DFT results

- SrCa$_3$ [Pm$\bar{3}$m]: WC (remark: doubtful: it includes the strain energy of another functional's geometry) enthalpy of mixing ΔH$_{mix}$ with respect to pure Fm$\bar{3}$m calcium and Fm$\bar{3}$m strontium 12.61 meV per atom